Simulation summary

1. GaAs(100)-(2×2), ending in As-S pairs, recoil ejection of As from the surface, kick along the outward normal to the As atom, which has 2 As-Ga and 1 As-S bonds to the surface and is outermost, 1.28 nm² cell at 0 K: r²SCAN molecular dynamics (remark: not checked against measurements; from the kinematics of one elastic head-on hit from behind, so not a sputtering threshold) lowest helium ion kinetic energy that can impart the threshold recoil 34.1 eV, lowest neon ion kinetic energy that can impart the threshold recoil 9.82 eV, lowest argon ion kinetic energy that can impart the threshold recoil 7.24 eV, lowest krypton ion kinetic energy that can impart the threshold recoil 6.59 eV, lowest xenon ion kinetic energy that can impart the threshold recoil 7.10 eV, threshold incident electron energy Eth for knock-on ejection 189 keV
2. amorphous In-Ga oxide (In:Ga = 1:5), Ga atom (bonded to 4 O at 1.85 to 1.93 Å), defect-free, quenched sample 5: LAK on r²SCAN geometries (remark: such values missed their lab check; a learned potential made the glass) quadrupole interaction constant C_Q of the ⁷¹Ga nucleus 37.6 MHz
3. a shorted capacitor of polar (Pca21) Hf0.5Zr0.5O2 (001) between Mo(110) electrodes, 8 cation planes thick, ordered alloy, bcc Mo strained to fit the film, abrupt single-domain model, polarization counted from cubic fluorite, with Ti in place of the metal of the electrode's first plane at its top interface, polarized away from the top interface: PBEsol with a finer k-mesh on r²SCAN+rVV10 geometries (remark: the same calculation in HSE06 missed its lab check) φBn at the interface where P points from the electrode into the film 0.89 eV, electron SBH at the interface on the head side of the polarization vector 1.41 eV, p-type SBH (polarization away from the interface) 3.16 eV, p-type Schottky barrier with polarisation pointing towards the interface 2.64 eV
4. amorphous oxide of Ga and Zn in the atomic ratio 2:1, Ga atom (neighbours O at 1.85, 1.91, 1.96 and 2.14 Å; nearest metal Ga at 2.79 Å; 1.73 Å from the defect) with the most spin in its sphere at an O vacancy (charge +1; the missing O was bonded to 2 Ga and 1 Zn; nearest metals Ga at 1.7 Å, Zn at 2.3 Å, Ga at 3.1 Å, Ga at 3.3 Å and Ga at 3.4 Å): LAK on r²SCAN geometries (remark: not checked against measurements; a learned potential made the glass; it may ionize in a larger cell; the isotropic part lacks core polarization; this form is never the stable one in HSE06) isotropic hyperfine parameter for ⁶⁹Ga 2962 MHz, ⁶⁹Ga hyperfine tensor principal component with the smallest absolute value 2898 MHz, ⁶⁹Ga HFC tensor principal value of intermediate magnitude 2899 MHz, ⁶⁹Ga hyperfine coupling Azz (largest-magnitude principal value) 3090 MHz
5. baddeleyite-type HfO₂, Cu–Si defect pair (Cuᵢ–Si_{Hf}), charge +2, spin 1/2, about C1 symmetry, nucleus: O with 1 Cu at 1.95 Å and 3 Hf at 2.13 to 2.27 Å, 1.95 Å from the atom with the most spin: r²SCAN on HSE06 geometries ¹⁷O quadrupole coupling constant -3.50 MHz, N↑ − N↓ in the atom's Voronoi cell 0.093 electrons
6. Ni in Fm-3m, Br interstitial, FM order, P_Br₂ = 1 bar, formation of compound phases not considered: RPBE (remark: not checked against measurements; the small cell strains the interstitial, raising its energy) log₁₀ ceq (dissolved Br atoms per host atom, T = 100 °C) -88.9, log₁₀ ceq (dissolved Br atoms per host atom, T = 400 °C) -51.1, log₁₀ ceq (dissolved Br atoms per host atom, T = 800 °C) -33.5
7. polar orthorhombic (Pca21) Hf0.5Zr0.5O2 with Be on 3.12% of the cation sites and compensating vacancies on 1.56% of the O sites, (001) film at +2% biaxial strain, one quasi-random Zr16Hf15BeO63 cell, uniform polarization reversal with the polar and spacer layers swapping roles: DFT-PBEsol (remark: not checked against measurements) barrier height for polarization switching 23.0 meV per formula unit, energy offset of the reversed-polarization state from the starting state, without dopant migration -3.1 meV per formula unit, spontaneous polarisation along c, taken as half the switched charge 41.1 μC/cm2
8. gaseous Sn(OMe)4, name: tetramethoxotin: G0W0@ωB97X-D3(BJ)//ωB97X-D3(BJ) binding energy of occupied level 1, counted from the highest, with levels of like energy grouped 10.7 eV
9. amorphous phase of In-Ga-Zn-O with 1:4:1 cation stoichiometry, Ga atom (bonded to 5 O at 1.84 to 2.22 Å), melt-quench model no. 4, without defects: r²SCAN with semicore states (remark: such values missed their lab check; a learned potential made the glass) quadrupole interaction constant C_Q of the ⁷¹Ga nucleus -6.8 MHz
10. polar orthorhombic (Pca21) Hf0.5Zr0.5O2 with La on 6.25% of the cation sites and Cl on 3.12% of the anion sites, stress-free, one quasi-random Hf15Zr15La2O62Cl2 cell, uniform polarization reversal through the tetragonal structure: HSE06 on r²SCAN+rVV10 geometries (remark: not checked against measurements; the tetragonal structure is distorted) barrier height for polarization switching 68.8 meV per formula unit
11. hydroxylated α-Al2O3(0001), with 15.3 bridging OH per nm², Al atom (bonded to 3 O, and to O of the surface) of intact adsorbed Al(OiPr)3, coverage 0.73 per nm²: r²SCAN ΔSCF on r²SCAN+rVV10 geometries (remark: its lab check passed, but had no case like this) ΔEB(Al 2p3/2) relative to the substrate line 0.71 eV, initial-state contribution to the Al 2p3/2 core-level shift relative to the substrate peak 0.36 eV, relaxation contribution to the Al 2p3/2 chemical shift with respect to the substrate peak 0.35 eV
12. bare Al(111) surface, band of the C-H stretch of CH bonded to Al and two C (mixed with the C-H stretch of CH bonded to two C; one mode per cell) at the reacting site after the step RuCp2 → Ru(C5H5)* + C5H5*, 1.1 nm² per periodic cell: r²SCAN+rVV10 (remark: not checked against measurements; the product may have lower forms) infrared intensity per cell for polarization perpendicular to the surface 0.0 km/mol